{"formula": "Zn₃Cd₃SeTe₅", "sg": "Cm", "xc": "Stillinger-Weber (force field)", "VRH shear modulus G [GPa]": 23.03, "VRH-averaged elastic modulus E [GPa]": 60.53}
{"formula": "Ni₅Co₄Fe₂Mn", "sg": "Pmm2", "xc": "MEAM (force field)", "VRH shear modulus G [GPa]": 84.42, "VRH-averaged elastic modulus E [GPa]": 221.4}
{"formula": "LuBiO₃", "sg": "P3m1", "xc": "MACE-MPA-0 (machine-learned potential)", "VRH shear modulus G [GPa]": 21.16, "VRH-averaged elastic modulus E [GPa]": 60.52, "c11 [GPa]": 198.0, "c12 [GPa]": 151.9, "c13 [GPa]": 106.7, "c33 [GPa]": 180.5}
{"formula": "cesium lithium chromate", "sg": "F4̄3m", "xc": "PBE+U", "VRH shear modulus G [GPa]": 12.43, "VRH-averaged elastic modulus E [GPa]": 33.33, "c11 [GPa]": 44.02, "c12 [GPa]": 30.28, "c44 [GPa]": 18.47}
{"formula": "Fe₂CO", "sg": "R3̄m", "xc": "PET-OMat-S (machine-learned potential)", "VRH shear modulus G [GPa]": 17.61, "VRH-averaged elastic modulus E [GPa]": 50.00, "c11 [GPa]": 151.3, "c12 [GPa]": 79.56, "c13 [GPa]": 74.18, "c33 [GPa]": 181.6}
{"formula": "2H-tungsten ditelluride", "xc": "r2SCAN+rVV10", "VRH shear modulus G [GPa]": 32.47, "VRH-averaged elastic modulus E [GPa]": 76.83, "c11 [GPa]": 139.4, "c12 [GPa]": 27.09, "c13 [GPa]": 11.16, "expt.": "WTe2 (Pmn21): Young's modulus 149.1 GPa (monolayer)"}
{"formula": "ZnTiO3", "sg": "C2/m", "xc": "DFT (PBEsol)", "VRH shear modulus G [GPa]": 41.60, "VRH-averaged elastic modulus E [GPa]": 112.5, "Poisson's ratio (Voigt–Reuss–Hill average)": 0.352, "vL (polycrystal) [km s⁻¹]": 6.261, "transverse acoustic velocity vT in polycrystalline form [km s⁻¹]": 2.994}
{"formula": "B₇N₂P₃As₂", "sg": "Imm2", "xc": "DFT (PBEsol)", "VRH shear modulus G [GPa]": 153.5, "VRH-averaged elastic modulus E [GPa]": 361.2, "Poisson's ratio (Voigt–Reuss–Hill average)": 0.177, "empirically predicted hardness HV [GPa]": 23.18, "vL (polycrystal) [km s⁻¹]": 9.934, "transverse acoustic velocity vT in polycrystalline form [km s⁻¹]": 6.226}
{"formula": "InSc₂YN₄", "sg": "P4/mmm", "xc": "DFT (PBEsol)", "VRH shear modulus G [GPa]": 129.7, "VRH-averaged elastic modulus E [GPa]": 316.4, "c11 [GPa]": 353.0, "c12 [GPa]": 105.5, "c13 [GPa]": 107.3}
{"formula": "Ni₆MoNb", "sg": "P6̄m2", "xc": "SevenNet-0 (machine-learned potential)", "VRH shear modulus G [GPa]": 56.41, "VRH-averaged elastic modulus E [GPa]": 155.3, "c11 [GPa]": 296.6, "c12 [GPa]": 184.7, "c13 [GPa]": 155.3, "c33 [GPa]": 306.4}
{"formula": "HfSiC₂", "sg": "P6₃mc", "xc": "PET-OMat-S (machine-learned potential)", "VRH shear modulus G [GPa]": 56.63, "VRH-averaged elastic modulus E [GPa]": 152.0, "c11 [GPa]": 265.1, "c12 [GPa]": 104.6, "c13 [GPa]": 90.20, "c33 [GPa]": 344.8}
{"formula": "Li4NCl", "sg": "R-3m", "xc": "PET-OMat-S (machine-learned potential)", "VRH shear modulus G [GPa]": 29.90, "VRH-averaged elastic modulus E [GPa]": 71.63, "c11 [GPa]": 91.50, "c12 [GPa]": 24.26, "c13 [GPa]": 14.31, "c33 [GPa]": 71.34}
{"formula": "ZrSi₄CGe₄", "sg": "Imm2", "xc": "MACE-MPA-0 (machine-learned potential)", "VRH shear modulus G [GPa]": 22.64, "VRH-averaged elastic modulus E [GPa]": 61.78, "Poisson's ratio (Voigt–Reuss–Hill average)": 0.364, "vL (polycrystal) [km s⁻¹]": 5.039, "transverse acoustic velocity vT in polycrystalline form [km s⁻¹]": 2.330, "elastic Debye temperature θD [K]": 287.2}
{"formula": "Ni₈PtFe₃", "sg": "Pmmm", "xc": "PET-OMat-S (machine-learned potential)", "VRH shear modulus G [GPa]": 93.61, "VRH-averaged elastic modulus E [GPa]": 235.6}
{"formula": "diamond cubic silicon", "sg": "Fd3̄m", "xc": "SCC-DFTB (tight binding)", "VRH shear modulus G [GPa]": 61.96, "VRH-averaged elastic modulus E [GPa]": 153.4, "structural energy difference relative to the Cmcm form [meV atom⁻¹]": -129.1, "Poisson's ratio (Voigt–Reuss–Hill average)": 0.238, "empirically predicted hardness HV [GPa]": 9.355, "expt.": "shear modulus 64.1 GPa, Young's modulus 162 GPa, Poisson's ratio 0.27 (diamond, single crystal, 300 K), Knoop hardness 1150 kgf/mm² (diamond, 300 K)"}
{"formula": "In₂TlP₃", "sg": "I4̄m2", "xc": "PET-OMat-S (machine-learned potential)", "VRH shear modulus G [GPa]": 27.66, "VRH-averaged elastic modulus E [GPa]": 70.83, "c11 [GPa]": 97.49, "c12 [GPa]": 22.34, "c13 [GPa]": 42.01, "c33 [GPa]": 75.71}
{"formula": "ordered In₀.₆Ga₀.₄N", "sg": "R3m", "xc": "PET-OMAD-S (machine-learned potential)", "VRH shear modulus G [GPa]": 62.60, "VRH-averaged elastic modulus E [GPa]": 164.1, "c11 [GPa]": 237.5, "c12 [GPa]": 97.53, "c13 [GPa]": 85.80, "c33 [GPa]": 289.3}
{"formula": "wurtzite Si₀.₅Ge₀.₅", "sg": "P6₃mc", "xc": "GFN1-xTB (tight binding)", "VRH shear modulus G [GPa]": 38.04, "VRH-averaged elastic modulus E [GPa]": 97.73, "structural energy difference relative to the Cm form [meV atom⁻¹]": 23.93}
{"formula": "Ti6GaPb", "sg": "Pm-3", "xc": "MACE-MPA-0 (machine-learned potential)", "VRH shear modulus G [GPa]": 40.49, "VRH-averaged elastic modulus E [GPa]": 107.6, "c11 [GPa]": 167.3, "c12 [GPa]": 73.48, "c44 [GPa]": 36.70, "Poisson's ratio (Voigt–Reuss–Hill average)": 0.329}
{"formula": "AlB2-type titanium diboride", "sg": "P6/mmm", "xc": "PET-OMAD-S (machine-learned potential)", "VRH shear modulus G [GPa]": 248.4, "VRH-averaged elastic modulus E [GPa]": 555.1, "c11 [GPa]": 635.3, "c12 [GPa]": 61.73, "c13 [GPa]": 90.31, "c33 [GPa]": 443.8, "expt.": "shear modulus 263 GPa (isotropic average), Young's modulus 570 GPa (ceramic, commercial tile, manufacturer's static value), C11 690 GPa (single crystal), C12 48 GPa (single crystal, dynamic resonance), C13 101 GPa (hexagonal), C33 440 GPa (hexagonal, single crystal, 298 K)"}
{"formula": "GaSc₅YN₇", "sg": "Cm", "xc": "PET-OMAD-S+D3(BJ) (machine-learned potential)", "VRH shear modulus G [GPa]": 138.7, "VRH-averaged elastic modulus E [GPa]": 337.1, "Poisson's ratio (Voigt–Reuss–Hill average)": 0.215, "vL (polycrystal) [km s⁻¹]": 8.624, "transverse acoustic velocity vT in polycrystalline form [km s⁻¹]": 5.197, "elastic Debye temperature θD [K]": 766.6}
{"formula": "w-BN", "sg": "P63mc", "xc": "DFT (PBE)", "VRH shear modulus G [GPa]": 383.4, "VRH-averaged elastic modulus E [GPa]": 858.1, "c11 [GPa]": 927.1, "c12 [GPa]": 133.7, "c13 [GPa]": 57.26, "expt.": "BN (cubic, F-43m): shear modulus 409 GPa (isotropic average); BN (α, P63/mmc): Young's modulus 33.73 GPa (ceramic, 298 K, hot-pressed, perpendicular to pressing direction)"}
{"formula": "ordered In₀.₅Ga₀.₅Se₀.₅Te₀.₅", "sg": "R3m", "xc": "PBE+D3(BJ)", "remark": "doubtful", "VRH shear modulus G [GPa]": 16.55, "VRH-averaged elastic modulus E [GPa]": 41.16, "c11 [GPa]": 63.88, "c12 [GPa]": 18.31, "c13 [GPa]": 12.61, "c33 [GPa]": 36.27}
{"formula": "ordered SnSe₀.₅S₁.₅", "sg": "R3̄m", "xc": "SevenNet-l3i5 (machine-learned potential)", "VRH shear modulus G [GPa]": 17.75, "VRH-averaged elastic modulus E [GPa]": 45.08, "c11 [GPa]": 56.21, "c12 [GPa]": 19.03, "c13 [GPa]": 18.74, "c33 [GPa]": 69.13}